V₆Au [R3̄], (101̄0) surface plane, film 12.9 angstroms in thickness | r2SCAN meta-GGA | average distance from each atom to its closest neighbor 2.453 Å | distance between the top and bottom atomic planes of the slab 11.94 Å | smallest interatomic separation 2.367 Å
Ca₃Sn [P6₃/m], neutral V_Ca center, in the calcium-rich limit, using a cell of 24 atoms | r²SCAN+D3(BJ)-ATM+SOC (remark: doubtful: it includes the strain energy of another functional's geometry) | defect formation enthalpy ΔHf 0.7 eV
Y₅NiPb₃ [P6₃/mcm], neutral V_Ni center, periodic cell with 36 atoms | HSE06 hybrid DFT | density of electronic states g(E) within roughly 0.4 eV on either side of the Fermi level 0.519 states/eV per atom
HfTeH₂ [R3m], (112̄0) surface plane, film 8.9 angstroms in thickness | MS0 | conduction band minimum below the vacuum level 3.8 eV